BEEF-vdW gives a neutral Ta vacancy defect (site 3 of 3) in Hf2Ta3Mo3C8 in P1 (32-site supercell, all Δμ = 0 relative to the elemental phases) (remark: doubtful: it includes the strain energy of another functional's geometry) a formation energy of 4.04 eV.
HSE06 predicts that Ca substituting for In in Bi2Te3-type In2Te3 in R-3m (1 in 14) (remark: doubtful: it includes the strain energy of another functional's geometry) has a substitution energy of -2.38 eV.
HISS gives Au substituting for Ni (site 2 of 2) in Pt2Ni3Cu5 in P-6m2 (16.7% Au) (remark: doubtful) a spin polarisation near the Fermi level of -3.86 % and a net spin moment of the cell of 5.278 μB.
HSE06 predicts that an Al atom occupying an In lattice site in In2GaAsSb2 in I-4m2 (1 of 10 replaced) has a computed widest gap near the Fermi level of 0.282 eV and a computed gap between filled and empty levels of 0.282 eV.
HSE06 gives a neutral N vacancy defect (site 3 of 3) in Hf4ZrC2N3 in I4mm (50-site supercell, all Δμ = 0 relative to the elemental phases) (remark: doubtful: it includes the strain energy of another functional's geometry) a formation energy of 3.35 eV.
PET-OMat-S (machine-learned potential) predicts that an Ag atom occupying a Zn lattice site in Ba3Au2Zn2P4 in P-3m1 (1 of 8 replaced) has a substitution energy of 0.48 eV.
PBEsol predicts that a Zn atom occupying a Pt lattice site in CrIrPt2 in P4/mmm (1 of 16 replaced) has a density of states within about 0.4 eV of the Fermi level of 0.955 states/eV per atom, a spin polarisation near the Fermi level of 53.15 %, a net spin moment of the cell of 17.76 μB and a largest spin moment on one atom of 2.427 μB.
rVV10 predicts that Sb substituting for Ge in PdGeSe4 in P-1 (1 in 6) has a lattice constant a of 3.747 Å, a lattice constant b of 6.143 Å, a lattice constant c of 6.464 Å, a mean distance from the doped site to its 6 nearest neighbours of 2.746 Å and a change in volume per atom of 1.242 %.
r2SCAN predicts that a neutral Mg interstitial in MgPtSn in F-43m (24-atom cell) has a density of states within about 0.4 eV of the Fermi level of 0.384 states/eV per atom.
HSE06+D3(BJ) gives a Cd atom occupying a Bi lattice site in Ca2Bi2Se5 in P-3m1 (1 of 8 replaced) (remark: doubtful: it includes the strain energy of another functional's geometry) a substitution energy of 0.74 eV.
HSE06 gives K4NaAt5 in R-3m a lattice constant a of 5.077 Å, a lattice constant c of 62.66 Å, a density of 4.379 g/cm³, a mean distance to the nearest neighbour of 3.578 Å and a shortest distance between two atoms of 3.432 Å.
TASK gives an atomically thin sheet of Ga2SeS in Pm (1 monolayer) an electron affinity of 2.93 eV.
LAK gives a Mg atom occupying a Sn lattice site in cassiterite (SnO2) (1 of 8 replaced) a net spin moment of the cell of 2 μB and a largest spin moment on one atom of 0.251 μB.
HSE06 predicts that the (010) surface of Ti3VO8 in Immm (9.7 Å film) has an electron affinity of 5.78 eV.
PBEsol gives Ti substituting for V in Ta2VRu5 in Pbam (1 in 4) a density of states within about 0.4 eV of the Fermi level of 0.584 states/eV per atom.
TM predicts that Ca2Cu2PAs in P-6m2 has a density of states within about 0.4 eV of the Fermi level of 0.221 states/eV per atom.